First-principles data

r²SCAN gives orthorhombic Y<sub>2</sub>Al<sub>2</sub>Sn (space group Cmmm, No. 65) a shortest Al–Al bond length of 2.62 Å, a shortest Al–Sn distance of 2.97 Å and a shortest Y–Al distance of 3.09 Å.